r²SCAN predicts that H6 Li1 Na2 Ni1 (space group Fm-3m, cubic) has a Voigt-Reuss-Hill Poisson ratio ν_VRH of 0.187, a longitudinal wave velocity of the polycrystalline aggregate of 6.164 km s⁻¹, an isotropic aggregate V_S of 3.823 km s⁻¹ and a θ_D from elastic constants of 606.6 K. r²SCAN gives Al6 Ir1 Ni1 Ti4 (space group Imm2, orthorhombic) an enthalpy of formation of -0.56 eV per atom.